{"formula": "orthorhombic Rb2AuBi", "sg": "No. 63", "xc": "PBE0", "calculated smallest direct gap [eV]": 2.134}
{"formula": "tetragonal Nb2WAl", "sg": "No. 123", "xc": "optPBE-vdW", "volume [Å³ per atom]": 17}